Calculations on tricalcium uranate (R3̄) with r2SCAN yield a theoretical direct band gap with SOC of 2.16 eV.
With r2SCAN+rVV10, we obtain for Sr₂Bi₂O₂Te₃ (C2/m) (T = 600 K) a median free path of the heat carriers of 6.5 nm, a median group velocity of heat-carrying phonons of 1.5 km/s and a median lifetime of heat-carrying phonons of 4.5 ps.
Calculations on AsTeSe2 (P1) with r2SCAN+rVV10 yield a formation energy of -0.03 eV atom⁻¹.
With r2SCAN+U, we obtain for MnCr₂TeO₈ (Cmmm) (T = 300 K) an ω at 50% κ_ph accumulation of 108 cm-1 and an ω at 90% κ_ph accumulation of 260 cm-1.
Calculations on sodium trithiophosphate (Cmc2₁) (T = 300 K) with r2SCAN yield an ω at 50% κ_ph accumulation of 39 cm-1 and an ω at 90% κ_ph accumulation of 222 cm-1.
With HSE06, we obtain for Zr 3d5/2 in zirconium triselenide (P2₁/m) a core-level binding energy referenced to the VBM of 178.95 eV.
With r2SCAN, we obtain for alpha-cerium sesquisulfide (T = 600 K) a lattice thermal conductivity (κ_l) along [100] of 1.1 W m-1 K-1, a b-direction phonon thermal conductivity k_ph of 1.7 W m-1 K-1 and a κ_ph ∥ c of 0.98 W m-1 K-1.
With r2SCAN+U, we obtain for MnPtTeO6 (P-31c) (at 600 K) a median free path of the heat carriers of 22 nm, a median group velocity of heat-carrying phonons of 2.8 km/s and a median lifetime of heat-carrying phonons of 7.4 ps.